Simulation summary

| Formula | Space group | Theory | Result |
|---|---|---|---|
| Sr$_{2}$NiCuSn$_{4}$ intermetallic | Amm2, No. 38 | r²SCAN | Ni–Sn nearest-neighbor distance 2.53 Å; Cu–Sn nearest-neighbor distance 2.56 Å; Sr–Sn nearest-neighbor distance 3.43 Å; Sr–Cu nearest-neighbor distance 3.46 Å |
| ScCoGa$_{2}$ intermetallic | Cmcm, No. 63 | r²SCAN | Co–Ga nearest-neighbor distance 2.42 Å; Sc–Co nearest-neighbor distance 2.62 Å |
| GdSbSe | P4/nmm, No. 129 | r2SCAN+rVV10 | distance between nearest antimony atoms 2.93 Å; Gd–Se nearest-neighbor distance 2.94 Å |
| Mg5AgAu2 | Pbam | r²SCAN | Mg–Ag nearest-neighbor distance 2.75 Å; Mg–Au nearest-neighbor distance 2.82 Å |
| Y3Mg3PdCu2 | P-62m | r²SCAN | Mg–Pd nearest-neighbor distance 2.71 Å; Mg–Cu nearest-neighbor distance 2.87 Å; Y–Cu nearest-neighbor distance 3.02 Å |
| Cs$_{3}$LiO$_{7}$P$_{2}$ | C222$_{1}$, No. 20 | r²SCAN | P–O nearest-neighbor distance 1.52 Å; Li–O nearest-neighbor distance 1.99 Å; Cs–O nearest-neighbor distance 3.01 Å |
| rubidium thallium protactinium selenide Rb$_{2}$TlPa$_{3}$Se$_{8}$ | Cm, No. 8 | r2SCAN+rVV10 | Pa–Se nearest-neighbor distance 2.77 Å; Tl–Se nearest-neighbor distance 2.89 Å; Rb–Se nearest-neighbor distance 3.33 Å |
| V4Mn2Ge3C3 | C2/c | r²SCAN | V–C nearest-neighbor distance 2.00 Å; Mn–C nearest-neighbor distance 2.07 Å; Mn–Ge nearest-neighbor distance 2.60 Å |
| sodium promethium holmium selenide Na$_{2}$PmHoSe$_{4}$ | P2/m, No. 10 | r2SCAN+rVV10 | Ho–Se nearest-neighbor distance 2.86 Å; Pm–Se nearest-neighbor distance 2.92 Å; Na–Se nearest-neighbor distance 2.98 Å |
| ZrTiCuGa | F-43m | r²SCAN | Ti–Cu nearest-neighbor distance 2.78 Å; Zr–Cu nearest-neighbor distance 2.78 Å; Zr–Ga nearest-neighbor distance 2.78 Å |
| Nb6SnSb | Amm2 | r²SCAN | distance between nearest niobium atoms 2.75 Å; Nb–Sb nearest-neighbor distance 2.89 Å; Nb–Sn nearest-neighbor distance 2.89 Å |
| Na4Y3US8 | R-3m, no. 166 | r²SCAN | Y–S nearest-neighbor distance 2.76 Å; U–S nearest-neighbor distance 2.81 Å; Na–S nearest-neighbor distance 2.89 Å |
| Rb$_{2}$Ga$_{3}$ intermetallic | I4/mmm, No. 139 | r²SCAN | distance between nearest gallium atoms 2.55 Å; distance between nearest rubidium atoms 3.41 Å; Rb–Ga nearest-neighbor distance 3.59 Å |
| zirconium rhodium telluride Zr$_{6}$RhTe$_{2}$ | P-62m, No. 189 | r²SCAN | Zr–Rh nearest-neighbor distance 2.67 Å; Zr–Te nearest-neighbor distance 3.00 Å |
| C$_{12}$H$_{12}$BF$_{2}$N$_{3}$O | P-1, No. 2 | r2SCAN+rVV10 | C–H nearest-neighbor distance 1.08 Å; C–O nearest-neighbor distance 1.30 Å; C–N nearest-neighbor distance 1.31 Å; distance between nearest carbon atoms 1.36 Å; B–F nearest-neighbor distance 1.38 Å |
| ScAu$_{2}$Zn$_{4}$ intermetallic | P4$_{2}$/mnm, No. 136 | r²SCAN | Au–Zn nearest-neighbor distance 2.57 Å; Sc–Au nearest-neighbor distance 2.95 Å |
| Sb2Se | C2/m | r2SCAN+rVV10 | Sb–Se nearest-neighbor distance 2.85 Å |
| C13H10F2N2O3 | P-1 | r2SCAN+rVV10 | H–N nearest-neighbor distance 1.01 Å; H–O nearest-neighbor distance 1.06 Å; C–H nearest-neighbor distance 1.08 Å; C–O nearest-neighbor distance 1.23 Å; C–N nearest-neighbor distance 1.33 Å; C–F nearest-neighbor distance 1.35 Å |
| NiRh$_{6}$Pt$_{5}$ intermetallic | Immm, No. 71 | r²SCAN | Rh–Pt nearest-neighbor distance 2.65 Å; Ni–Pt nearest-neighbor distance 2.68 Å; Ni–Rh nearest-neighbor distance 2.69 Å; distance between nearest platinum atoms 2.70 Å |
| IrPd$_{5}$Zn$_{6}$ intermetallic | Cmmm, No. 65 | r²SCAN | Ir–Zn nearest-neighbor distance 2.59 Å; Pd–Zn nearest-neighbor distance 2.60 Å |
| yttrium cobalt antimonide Y$_{5}$CoSb$_{2}$ | Pnma, No. 62 | r2SCAN+rVV10 | Y–Co nearest-neighbor distance 2.72 Å; Y–Sb nearest-neighbor distance 3.10 Å |
| CsCuGaF6 | Imma | r2SCAN+U | Ga–F nearest-neighbor distance 1.87 Å; Cu–F nearest-neighbor distance 1.90 Å; Cs–F nearest-neighbor distance 3.09 Å |
| Ti5Mn4Pt | P4/mmm | r²SCAN | Ti–Mn nearest-neighbor distance 2.53 Å; Ti–Pt nearest-neighbor distance 2.72 Å |
| H$_{2}$Np$_{2}$PSe | P-3m1, No. 164 | r²SCAN | Np–H nearest-neighbor distance 2.27 Å; Np–P nearest-neighbor distance 2.86 Å; H–Se nearest-neighbor distance 2.99 Å |